r2SCAN predicts that Pd2Sc7Te2 (Imm2) (remark: the magnetic order is undecided) has a magnetic moment of 0.07 μB per atom.
HSE06 predicts that BeZnTe2 (I-42d) has a formation energy of -0.55 eV per atom.
r2SCAN predicts that Be2Ni3Fe (P4/mmm) has a largest atomic moment of 3.02 μB, a magnetisation of 0.75 T, a size of the spin polarisation at Fermi level of 27 % and a lead of parallel spins over the best other order of 15 meV per magnetic atom.
r2SCAN gives PdNi (R-3m) a volume of 13.1 Å³ per atom.